first intermediate in the HF-assisted hydrolysis of the Si-N bond of the silicon nitride cluster model Si(NH$_{2}$)$_{2}$(OH)-NHSiH$_{3}$ in aqueous solution, 3 further explicit waters, etchant at 1 mol/L, associative path; at this point: adduct by ωB97M-V/SMD//B3LYP-D4 → Wiberg bond index of the Si–N bond to the leaving group 0.73, intrinsic atomic orbital partial charge on the central silicon atom 1.76 e, IAO atomic charge on the departing N atom -1.20 e
second transition state in the aqueous cleavage of the Si-N bond of SiH3-NHSiH3 (a cluster model of hydrogen-rich nitride or polysilazane) by F⁻, 3 further explicit waters, etchant at 1 mol/L, associative path; at this point: H transfer by ωB97M-V/SMD//B3LYP-D4 → Wiberg bond index of the Si–N bond to the leaving group 0.47, intrinsic atomic orbital partial charge on the central silicon atom 0.99 e, IAO atomic charge on the departing N atom -1.04 e
first intermediate in the aqueous cleavage of the Si-N bond of Si(SiH3)(NH2)2-NHSiH3 (a cluster model of silicon-rich nitride) by F⁻, 3 further explicit waters, etchant at 1 mol/L, associative path; at this point: adduct by ωB97M-V/SMD//B3LYP-D4 → Wiberg bond index of the Si–N bond to the leaving group 0.74, intrinsic atomic orbital partial charge on the central silicon atom 1.47 e, IAO atomic charge on the departing N atom -1.17 e, WBI of the newly formed Si–F bond 0.36
intermediate 1 for Si-N scission in Si(OH)$_{3}$-NH$_{2}$ (Si3N4 cluster model) by aqueous OH⁻, 1 further explicit water, etchant at 1 mol/L, associative path; at this point: adduct by ωB97M-V/SMD//B3LYP-D4 → Wiberg bond index of the Si–N bond to the leaving group 0.69, intrinsic atomic orbital partial charge on the central silicon atom 1.83 e, IAO atomic charge on the departing N atom -1.02 e
the first intermediate in the aqueous cleavage of the Si-N bond of Si(NH2)3-NHSi(NH2)3 (a cluster model of silicon nitride) by HF2⁻, 3 further explicit waters, etchant at 1 mol/L, associative path; at this point: adduct by ωB97M-V/SMD//B3LYP-D4 → Wiberg bond index of the Si–N bond to the leaving group 0.73, intrinsic atomic orbital partial charge on the central silicon atom 1.76 e, IAO atomic charge on the departing N atom -1.19 e, WBI of the newly formed Si–F bond 0.45
fifth transition state in the aqueous cleavage of the Si-N bond of Si(SiH3)(NH2)2-NHSiH3 (a cluster model of silicon-rich nitride) by HF2⁻, 3 further explicit waters, etchant at 1 mol/L, associative path; at this point: Si-N breaks by ωB97M-V/SMD//B3LYP-D4 → Wiberg bond index of the Si–N bond to the leaving group 0.14, intrinsic atomic orbital partial charge on the central silicon atom 1.53 e, IAO atomic charge on the departing N atom -0.98 e
the second intermediate in the aqueous cleavage of the Si-N bond of Si(NH2)2F-NHSiH3 (a cluster model of silicon nitride) by H3PO4, 4 further explicit waters, etchant at 1 mol/L, associative path; at this point: adduct by ωB97M-V/SMD//B3LYP-D4 → Wiberg bond index of the Si–N bond to the leaving group 0.81, intrinsic atomic orbital partial charge on the central silicon atom 1.85 e, IAO atomic charge on the departing N atom -1.19 e, WBI of the newly formed Si–O bond 0.66
fourth transition state in the aqueous cleavage of the Si-N bond of Si(OSiH3)2(NH2)-NHSiH3 (a cluster model of silicon oxynitride) by HF with H3O⁺, 3 further explicit waters, etchant at 1 mol/L, its parts already together, associative path; at this point: Si-N breaks by ωB97M-V/SMD//B3LYP-D4 → Wiberg bond index of the Si–N bond to the leaving group 0.04, intrinsic atomic orbital partial charge on the central silicon atom 1.92 e, IAO atomic charge on the departing N atom -1.02 e
fourth transition state in the aqueous cleavage of the Si-N bond of Si(NH2)2F-NHSiH3 (a cluster model of silicon nitride) by H3PO4, 2 further explicit waters, etchant at 1 mol/L, associative path; at this point: H transfer by ωB97M-V/SMD//B3LYP-D4 → Wiberg bond index of the Si–N bond to the leaving group 0.69, intrinsic atomic orbital partial charge on the central silicon atom 1.79 e, IAO atomic charge on the departing N atom -1.19 e
the second transition state in the aqueous cleavage of the Si-N bond of Si(NHSiH3)3-NH2 (a cluster model of silicon nitride) by water (helped by H2PO4⁻), 3 further explicit waters, etchant at 1 mol/L, associative path; at this point: Si-N breaks by ωB97M-V/SMD//B3LYP-D4 → Wiberg bond index of the Si–N bond to the leaving group 0.18, intrinsic atomic orbital partial charge on the central silicon atom 1.74 e, IAO atomic charge on the departing N atom -0.82 e
fifth intermediate in the aqueous cleavage of the Si-N bond of Si(OSiH3)2(NH2)-NHSiH3 (a cluster model of silicon oxynitride) by F⁻, 3 further explicit waters, etchant at 1 mol/L, associative path; at this point: adduct by ωB97M-V/SMD//B3LYP-D4 → Wiberg bond index of the Si–N bond to the leaving group 0.37, intrinsic atomic orbital partial charge on the central silicon atom 1.79 e, IAO atomic charge on the departing N atom -0.93 e, WBI of the newly formed Si–F bond 0.47
second intermediate in the aqueous cleavage of the Si-N bond of Si(NH2)3-NHSiH3 (a cluster model of silicon nitride) by H3PO4 with H3O⁺, 3 further explicit waters, etchant at 1 mol/L, its parts already together, associative path; at this point: adduct by ωB97M-V/SMD//B3LYP-D4 → Wiberg bond index of the Si–N bond to the leaving group 0.86, intrinsic atomic orbital partial charge on the central silicon atom 1.77 e, IAO atomic charge on the departing N atom -1.17 e, WBI of the newly formed Si–O bond 0.69
third intermediate in the aqueous cleavage of the Si-N bond of SiF3-N(SiH3)2 (a cluster model of silicon nitride) by water (helped by F⁻), 3 further explicit waters, etchant at 1 mol/L, associative path; at this point: adduct by ωB97M-V/SMD//B3LYP-D4 → Wiberg bond index of the Si–N bond to the leaving group 0.57, intrinsic atomic orbital partial charge on the central silicon atom 1.91 e, IAO atomic charge on the departing N atom -1.33 e, WBI of the newly formed Si–O bond 0.55
first transition state in the aqueous cleavage of the Si-N bond of Si(OH)3-N(SiH3)2 (a cluster model of silicon nitride) by F⁻ with NH4⁺, 3 further explicit waters, etchant at 1 mol/L, its parts already together, associative path; at this point: Si-F forms by ωB97M-V/SMD//B3LYP-D4 → Wiberg bond index of the Si–N bond to the leaving group 0.72, intrinsic atomic orbital partial charge on the central silicon atom 1.86 e, IAO atomic charge on the departing N atom -1.34 e, WBI(Si–F, forming) 0.21
first intermediate in the H$_{2}$SO$_{4}$-assisted hydrolysis of the Si-N bond of the silicon nitride cluster model SiF$_{3}$-NHSiH$_{3}$ in aqueous solution, 3 further explicit waters, etchant at 1 mol/L, its parts already together, associative path; at this point: adduct by ωB97M-V/SMD//B3LYP-D4 → Wiberg bond index of the Si–N bond to the leaving group 0.72, intrinsic atomic orbital partial charge on the central silicon atom 1.99 e, IAO atomic charge on the departing N atom -1.17 e, WBI of the newly formed Si–O bond 0.58
the first intermediate in the aqueous cleavage of the Si-N bond of Si(NH2)3-NH2 (a cluster model of silicon nitride) by water (helped by HF), 3 further explicit waters, etchant at 1 mol/L, associative path; at this point: adduct by ωB97M-V/SMD//B3LYP-D4 → Wiberg bond index of the Si–N bond to the leaving group 0.79, intrinsic atomic orbital partial charge on the central silicon atom 1.72 e, IAO atomic charge on the departing N atom -1.05 e, WBI of the newly formed Si–O bond 0.45
first intermediate in the aqueous cleavage of the Si-N bond of Si(SiH3)(NH2)2-NHSiH3 (a cluster model of silicon-rich nitride) by H3PO4, 3 further explicit waters, etchant at 1 mol/L, associative path; at this point: adduct by ωB97M-V/SMD//B3LYP-D4 → Wiberg bond index of the Si–N bond to the leaving group 0.81, intrinsic atomic orbital partial charge on the central silicon atom 1.37 e, IAO atomic charge on the departing N atom -1.17 e, WBI of the newly formed Si–O bond 0.66
the second transition state in the aqueous cleavage of the Si-N bond of SiF3-N(SiH3)2 (a cluster model of silicon nitride) by H3PO4, 3 further explicit waters, etchant at 1 mol/L, associative path; at this point: H transfer by ωB97M-V/SMD//B3LYP-D4 → Wiberg bond index of the Si–N bond to the leaving group 0.60, intrinsic atomic orbital partial charge on the central silicon atom 1.98 e, IAO atomic charge on the departing N atom -1.22 e
second transition state in the aqueous cleavage of the Si-N bond of Si(NH2)2F-N(SiH3)2 (a cluster model of silicon nitride) by acid hydrolysis with H3O⁺, 3 further explicit waters, etchant at 1 mol/L, associative path; at this point: H transfer by ωB97M-V/SMD//B3LYP-D4 → Wiberg bond index of the Si–N bond to the leaving group 0.73, intrinsic atomic orbital partial charge on the central silicon atom 1.82 e, IAO atomic charge on the departing N atom -1.34 e
first transition state in the aqueous cleavage of the Si-N bond of SiF3-NHSiH3 (a cluster model of silicon nitride) by acid hydrolysis with H3O⁺, 3 further explicit waters, etchant at 1 mol/L, associative path; at this point: Si-O forms by ωB97M-V/SMD//B3LYP-D4 → Wiberg bond index of the Si–N bond to the leaving group 0.84, intrinsic atomic orbital partial charge on the central silicon atom 2.02 e, IAO atomic charge on the departing N atom -1.20 e, WBI(Si–O, forming) 0.21
fifth intermediate in the aqueous cleavage of the Si-N bond of Si(NHSiH3)2F-NHSiH3 (a cluster model of silicon nitride) by water (helped by H2SO4), 3 further explicit waters, etchant at 1 mol/L, its parts already together, associative path; at this point: adduct by ωB97M-V/SMD//B3LYP-D4 → Wiberg bond index of the Si–N bond to the leaving group 0.67, intrinsic atomic orbital partial charge on the central silicon atom 1.77 e, IAO atomic charge on the departing N atom -1.19 e
intermediate 1 for Si-N scission in Si(OH)$_{3}$-N(SiH$_{3}$)$_{2}$ (Si3N4 cluster model) by aqueous H$_{2}$F$_{3}$⁻, 3 further explicit waters, etchant at 1 mol/L, associative path; at this point: adduct by ωB97M-V/SMD//B3LYP-D4 → Wiberg bond index of the Si–N bond to the leaving group 0.68, intrinsic atomic orbital partial charge on the central silicon atom 1.86 e, IAO atomic charge on the departing N atom -1.34 e, WBI of the newly formed Si–F bond 0.45
intermediate species in Si–N bond rupture via H$_{3}$PO$_{4}$ attack on Si(OH)$_{3}$-NHCH$_{3}$ (a molecular model of SiCN) in aqueous medium, 3 further explicit waters, etchant at 1 mol/L, associative path; at this point: adduct by ωB97M-V/SMD//B3LYP-D4 → Wiberg bond index of the Si–N bond to the leaving group 0.42, intrinsic atomic orbital partial charge on the central silicon atom 1.85 e, IAO atomic charge on the departing N atom -0.62 e
first transition state in the aqueous cleavage of the Si-N bond of SiH3-NHSiH3 (a cluster model of hydrogen-rich nitride or polysilazane) by OH⁻, 3 further explicit waters, etchant at 1 mol/L, associative path; at this point: Si-O forms by ωB97M-V/SMD//B3LYP-D4 → Wiberg bond index of the Si–N bond to the leaving group 0.81, intrinsic atomic orbital partial charge on the central silicon atom 0.93 e, IAO atomic charge on the departing N atom -1.18 e, WBI(Si–O, forming) 0.10
first transition state in the aqueous cleavage of the Si-N bond of Si(NH2)2(OH)-NHSiH3 (a cluster model of silicon nitride) by water (helped by acetic acid), 3 further explicit waters, etchant at 1 mol/L, associative path; at this point: Si-O forms by ωB97M-V/SMD//B3LYP-D4 → Wiberg bond index of the Si–N bond to the leaving group 0.78, intrinsic atomic orbital partial charge on the central silicon atom 1.78 e, IAO atomic charge on the departing N atom -1.20 e, WBI(Si–O, forming) 0.19
second transition state in the aqueous cleavage of the Si-N bond of Si(NHSiH3)3-NH2 (a cluster model of silicon nitride) by acid hydrolysis with H3O⁺, 3 further explicit waters, etchant at 1 mol/L, associative path; at this point: Si-N breaks and H transfer by ωB97M-V/SMD//B3LYP-D4 → Wiberg bond index of the Si–N bond to the leaving group 0.12, intrinsic atomic orbital partial charge on the central silicon atom 1.76 e, IAO atomic charge on the departing N atom -0.84 e
third transition state in the aqueous cleavage of the Si-N bond of Si(OH)3-NHSi(OH)3 (a cluster model of silicon nitride) by F⁻, 3 further explicit waters, etchant at 1 mol/L, associative path; at this point: Si-N breaks and H transfer by ωB97M-V/SMD//B3LYP-D4 → Wiberg bond index of the Si–N bond to the leaving group 0.12, intrinsic atomic orbital partial charge on the central silicon atom 1.96 e, IAO atomic charge on the departing N atom -1.03 e
first transition state in the aqueous cleavage of the Si-N bond of Si(OPO(OH)2)(OH)2-NHSiH3 (a cluster model of nitride in phosphoric acid) by HF with H3O⁺, 3 further explicit waters, etchant at 1 mol/L, its parts already together, associative path; at this point: Si-F forms and H transfer by ωB97M-V/SMD//B3LYP-D4 → Wiberg bond index of the Si–N bond to the leaving group 0.54, intrinsic atomic orbital partial charge on the central silicon atom 1.91 e, IAO atomic charge on the departing N atom -0.95 e, WBI(Si–F, forming) 0.15
the intermediate in the aqueous cleavage of the Si-N bond of SiH-NH at a corner of the cage Si4(NH)6, whose other corners bear H (a cluster model of silicon nitride) by water, 3 further explicit waters, in pure water, associative path; at this point: adduct by ωB97M-V/SMD//B3LYP-D4 → Wiberg bond index of the Si–N bond to the leaving group 0.48, intrinsic atomic orbital partial charge on the central silicon atom 1.48 e, IAO atomic charge on the departing N atom -0.94 e, WBI of the newly formed Si–O bond 0.56
third transition state for Si–N bond cleavage in Si(NH$_{2}$)$_{3}$-NHSi(CH$_{3}$)$_{3}$ (SiCN cluster model) by H$_{3}$PO$_{4}$ in water, 3 further explicit waters, etchant at 1 mol/L, associative path; at this point: H transfer by ωB97M-V/SMD//B3LYP-D4 → Wiberg bond index of the Si–N bond to the leaving group 0.45, intrinsic atomic orbital partial charge on the central silicon atom 1.74 e, IAO atomic charge on the departing N atom -0.91 e
second intermediate in the aqueous cleavage of the Si-N bond of Si(OH)F2-NHSiH3 (a cluster model of silicon nitride) by F⁻, 3 further explicit waters, etchant at 1 mol/L, associative path; at this point: adduct by ωB97M-V/SMD//B3LYP-D4 → Wiberg bond index of the Si–N bond to the leaving group 0.42, intrinsic atomic orbital partial charge on the central silicon atom 1.94 e, IAO atomic charge on the departing N atom -0.96 e
first transition state in the aqueous cleavage of the Si-N bond of SiH3-NHSiH3 (a cluster model of hydrogen-rich nitride or polysilazane) by F⁻, 3 further explicit waters, etchant at 1 mol/L, associative path; at this point: Si-F forms by ωB97M-V/SMD//B3LYP-D4 → Wiberg bond index of the Si–N bond to the leaving group 0.80, intrinsic atomic orbital partial charge on the central silicon atom 0.96 e, IAO atomic charge on the departing N atom -1.18 e, WBI(Si–F, forming) 0.15